Simulation summary

Calculations on In₃AlGa₂N₆ in No. 157 with GGA-PBEsol yield a calculated density of 6.226 g cm⁻³, an average nearest-neighbor distance of 1.969 Å, an a-axis length of 5.781 Å, a length of lattice vector c of 5.481 Å, an average distance from Ga to its 4 nearest neighbors of 2.005 Å and an average distance from Al to its 4 nearest neighbors of 1.942 Å. With r²SCAN, we obtain for Hf₃ZrN₄ in No. 221 a calculated density of 12.19 g cm⁻³, an average nearest-neighbor distance of 2.265 Å, an a-axis length of 4.531 Å, an average distance from Hf to its 6 nearest neighbors of 2.265 Å and an average distance from Zr to its 6 nearest neighbors of 2.265 Å. With r²SCAN+D3(BJ), we obtain for Sn₄Se₇S in No. 156 a calculated density of 5.660 g cm⁻³, an average nearest-neighbor distance of 2.671 Å, an a-axis length of 7.607 Å, a length of lattice vector c of 6.203 Å, an average distance from S to its 3 nearest neighbors of 2.604 Å and an average distance from Se to its 3 nearest neighbors of 2.707 Å. With GGA-PBE, we obtain for NaLi₃TiSe₄ in No. 215 a calculated density of 2.837 g cm⁻³, an average nearest-neighbor distance of 2.526 Å, an a-axis length of 6.202 Å and an average distance from Li to its 4 nearest neighbors of 2.602 Å. Calculations on Ca₃Ag₃As₂P in No. 174 with r²SCAN yield a calculated density of 5.521 g cm⁻³, an average nearest-neighbor distance of 2.790 Å, an a-axis length of 7.144 Å, a length of lattice vector c of 4.251 Å, an average distance from P to its 9 nearest neighbors of 2.897 Å and an average distance from As to its 9 nearest neighbors of 2.896 Å. Calculations on Al₃GaP₄ in No. 215 with GGA-PBEsol yield a calculated density of 2.796 g cm⁻³, an average nearest-neighbor distance of 2.365 Å, an a-axis length of 5.464 Å, an average distance from Al to its 4 nearest neighbors of 2.366 Å and an average distance from Ga to its 4 nearest neighbors of 2.364 Å. Calculations on Li4Na3AgS4 in P-43m with GGA-PBE yield a calculated density of 2.377 g cm⁻³, an average nearest-neighbor distance of 2.653 Å, an a-axis length of 6.149 Å, an average distance from Ag to its 4 nearest neighbors of 2.633 Å and an average distance from Na to its 4 nearest neighbors of 2.672 Å. With GGA-PBE, we obtain for defect chalcopyrite CdIn₂Se₄ a calculated density of 5.139 g cm⁻³, an average nearest-neighbor distance of 2.646 Å, an a-axis length of 6.004 Å, a length of lattice vector c of 11.79 Å and an average distance from In to its 4 nearest neighbors of 2.639 Å. Experiment gives it a density of 5.54 g/cm³ (β) and a = 5.81 Å (β, 300 K). With GGA-PBEsol, we obtain for SnSi₅ in No. 10 a calculated density of 3.251 g cm⁻³, an average nearest-neighbor distance of 2.391 Å, an a-axis length of 5.596 Å, a b of 3.963 Å, a length of lattice vector c of 11.94 Å and a lattice angle β of the conventional cell of 90.20 degrees. With GGA-PBEsol, we obtain for SiGeC₂ in No. 115 a calculated density of 4.668 g cm⁻³, an average nearest-neighbor distance of 1.915 Å, an average distance from Si to its 4 nearest neighbors of 1.898 Å and an average distance from Ge to its 4 nearest neighbors of 1.966 Å. Calculations on TiGe₂O₆ in No. 5 with GGA-PBEsol yield a calculated density of 3.499 g cm⁻³, an average nearest-neighbor distance of 1.754 Å, an a-axis length of 9.531 Å, a b of 4.983 Å, a length of lattice vector c of 5.780 Å and a lattice angle β of the conventional cell of 91.51 degrees. Calculations on Ga₃BAs₄ in No. 215 with GGA-PBE yield a calculated density of 5.139 g cm⁻³, an average nearest-neighbor distance of 2.285 Å, an a-axis length of 5.517 Å, an average distance from B to its 4 nearest neighbors of 2.176 Å and an average distance from Ga to its 4 nearest neighbors of 2.468 Å.